- α-cristobalite SiO2(101) with 4.9 single silanols per nm², band of the O-H stretch of hydrogen-bonded OH bonded to Si (one mode per cell) at the reacting site before the step O-Ru(C5H5)* + H2O + H2O → O-Ru(OH)* + CpH + H2O (earlier: RuCp2 binds at O-H and loses Cp as CpH), 1.6 nm² cell: r²SCAN+rVV10 mean length of the bonds involved in the stretch 0.977 Å, Cartesian interatomic force constant along the bond 43.5 eV/Å², length of the H···O hydrogen bond 2.10 Å